DFT results

DFT-PBEsol run on Pd-Li compound PdLi₄ (Immm, #71) finished: calculated E_gap = 0.00 eV